{"compound": "Pt3Sn4", "space_group": "R-3m", "system": "neutral Sn vacancy (7-fold site), 28-atom cell, Sn-rich", "method": "DFT (PBEsol)", "formation energy [eV]": 1.5}
{"compound": "tetragonal MoRu4Al3", "space_group": "I4/mmm, No. 139", "system": "neutral V_{Mo}, 32-atom cell, from the pure elements", "method": "HSE06 hybrid DFT", "remark": "doubtful: it includes the strain energy of another functional's geometry", "formation energy [eV]": 5.1}
{"compound": "tetragonal Ba2AgZn3Sn4", "space_group": "P-4m2, No. 115", "system": "neutral Ba_{i}, 30-atom cell, from the pure elements", "method": "HSE06 hybrid DFT", "remark": "doubtful: it includes the strain energy of another functional's geometry", "formation energy [eV]": 3.5}
{"compound": "In4PAs3", "space_group": "Pmn21", "system": "neutral As-on-P antisite, 32-atom cell, from the pure elements", "method": "DFT (PBEsol)", "formation energy [eV]": 0.0}
{"compound": "tetragonal CaPtCuGa2", "space_group": "I-4m2, No. 119", "system": "neutral V_{Cu}, 25-atom cell, from the pure elements", "method": "DFT (PBEsol)", "formation energy [eV]": 0.3}
{"compound": "rhombohedral ordered Ga0.5Al0.5Bi", "space_group": "R3m, No. 160", "system": "neutral V_{Bi} (next to 3 Al and 1 Ga), 28-atom cell, from the pure elements", "method": "WC", "remark": "doubtful: it includes the strain energy of another functional's geometry", "formation energy [eV]": 2.4}
{"compound": "tetragonal ordered InAs0.875Sb0.125", "space_group": "I-42m, No. 121", "system": "neutral V_{As} (site 2 of 3), 32-atom cell, from the pure elements", "method": "mBEEF", "remark": "doubtful: it includes the strain energy of another functional's geometry", "formation energy [eV]": 2.8}
{"compound": "hexagonal Ta4Al3", "space_group": "P6/mmm, No. 191", "system": "neutral Ta_{Al}, 28-atom cell, Al-rich", "method": "PET-OMAD-S (machine-learned potential)", "formation energy [eV]": 1.5}
{"compound": "hexagonal SrAuAs", "space_group": "P-6m2, No. 187", "system": "neutral As_{Au}, 24-atom cell, from the pure elements", "method": "r2SCAN meta-GGA", "formation energy [eV]": 1.0}
{"compound": "NbFeCo4", "space_group": "F-43m", "system": "neutral Fe-on-Nb antisite, 24-atom cell, from the pure elements", "method": "r2SCAN meta-GGA", "formation energy [eV]": 0.7}
{"compound": "BaNi2Ga2", "space_group": "Cmcm", "system": "neutral B interstitial, 30-atom cell, from the pure elements", "method": "r2SCAN meta-GGA", "formation energy [eV]": 0.3}
{"compound": "SnGe5Te6", "space_group": "Pm", "system": "neutral Te vacancy (site 1 of 4), 24-atom cell, from the pure elements", "method": "HSE06 hybrid DFT", "remark": "doubtful: it includes the strain energy of another functional's geometry", "formation energy [eV]": 1.9}
{"compound": "orthorhombic Mg3Au2Zn2", "space_group": "Cmmm, No. 65", "system": "neutral V_{Au}, 28-atom cell, from the pure elements", "method": "rev-vdW-DF2", "remark": "doubtful: it includes the strain energy of another functional's geometry", "formation energy [eV]": 1.4}
{"compound": "tetragonal Y2PtN2", "space_group": "I4/mmm, No. 139", "system": "neutral V_{N}, 25-atom cell, from the pure elements", "method": "r2SCAN+SOC", "remark": "doubtful: it includes the strain energy of another functional's geometry", "formation energy [eV]": 2.4}
{"compound": "CaYAgIn", "space_group": "F-43m", "system": "neutral Y-on-Ca antisite, 32-atom cell, from the pure elements", "method": "PET-OMat-S (machine-learned potential)", "formation energy [eV]": -0.2}
{"compound": "monoclinic Nb3WV2C6", "space_group": "Pm, No. 6", "system": "neutral Vac_{C} (site 5 of 6), 24-atom cell, from the pure elements", "method": "PET-OMAD-S (machine-learned potential)", "formation energy [eV]": -0.5}